DFT results

Task: estimate the RPBE at r2SCAN's lattice result for As on N's site next to P on N's site in wurtzite GaN (P63mc) (charge 0, C1 symmetry).
Answer: mean separation of the defect's phosphorus atom from 4 neighbouring gallium atoms 2.198 Å